DFT results

NiO in R-3m, -0.75% uniaxial strain along [11-20] by PBEsol+DMFT → largest lasting moment of a d shell in the paramagnet 1.877 μB, largest instantaneous moment of a d shell 1.908 μB
CsKC8N6 in Cm by DFT (PBEsol) → elastic Debye temperature 175.3 K
Zr-Rh-Pt-Au compound ZrRhPtAu in Pmmm by DFT (PBEsol) (remark: without LO-TO splitting) → top optical phonon 194 cm⁻¹
Zr3S5Se in Cm by r²SCAN+D3(BJ) → mean distance from the Zr site to its 6 nearest neighbours 2.584 Å